Within PBEsol on r2SCAN+rVV10 geometries, (Mg, W) co-doped anatase TiO2 (1 Mg_Ti + 1 W_Ti in 16 f.u.) (lowest-energy atomic arrangement found, Pmm2 after optimization at zero stress, referred to ideal anatase axes a ≤ b) (remark: not checked against measurements) is found to have an average Born effective charge of Ti along the a axis of 6.45 e, a mean titanium dynamical effective charge along the b axis of 6.45 e, an average Born effective charge of Ti along the c axis of 5.50 e, an average Born effective charge of Mg along the a axis of 2.38 e, a mean magnesium dynamical effective charge along the b axis of 2.71 e and an average Born effective charge of Mg along the c axis of 2.41 e.
Within PBEsol on r2SCAN+rVV10 geometries, a (101) superlattice of rutile TiO2 and SiO2 (3 and 1 cation planes in turn, stress-free, space group P21/c, the ideal rutile cell's axes) (remark: not checked against measurements) is found to have an average Born effective charge of Ti along the a axis of 5.77 e, a mean titanium dynamical effective charge along the b axis of 6.00 e, an average Born effective charge of Ti along the c axis of 6.64 e, an average Born effective charge of Si along the a axis of 4.39 e, a mean silicon dynamical effective charge along the b axis of 4.27 e and an average Born effective charge of Si along the c axis of 5.74 e.
Within PBEsol on r2SCAN+rVV10 geometries, perovskite-type BaTiO3 in which sodium replaces 2 of the barium atoms and niobium replaces 2 of the titanium atoms in 8 formula units (Cm structure, one quasi-random supercell, no external stress, pseudo-cubic axes a, b, c from shortest to longest) (remark: not checked against measurements) is found to have an average Born effective charge of Ti along the a axis of 6.64 e, a mean titanium dynamical effective charge along the b axis of 6.64 e, an average Born effective charge of Ti along the c axis of 5.61 e, an average Born effective charge of Nb along the a axis of 8.12 e, a mean niobium dynamical effective charge along the b axis of 8.12 e and an average Born effective charge of Nb along the c axis of 7.63 e.
anatase TiO2 with 1 Pb for Ti and 2 F for O in 16 formula units (lowest arrangement found, stress-free, space group P-4m2, the ideal anatase cell's axes a ≤ b) was studied in PBEsol on r2SCAN+rVV10 geometries (remark: not checked against measurements), where its average Born effective charge of Ti along the a axis equals 6.32 e, its mean titanium dynamical effective charge along the b axis equals 6.32 e, its average Born effective charge of Ti along the c axis equals 5.65 e, its average Born effective charge of Pb along the a axis equals 3.18 e, its mean lead dynamical effective charge along the b axis equals 3.18 e and its average Born effective charge of Pb along the c axis equals 3.85 e.
the rutile modification of TiO2 ((101) layer lattice-matched to SnO2 by in-plane strain, P1 symmetry, axes labeled as in ideal rutile) was studied in PBEsol on r2SCAN+rVV10 geometries (remark: not checked against measurements), where its average Born effective charge of Ti along the a axis equals 5.34 e, its mean titanium dynamical effective charge along the b axis equals 5.36 e, its average Born effective charge of Ti along the c axis equals 7.38 e, its average Born effective charge of O along the a axis equals -2.67 e, its mean oxygen dynamical effective charge along the b axis equals -2.68 e and its average Born effective charge of O along the c axis equals -3.69 e.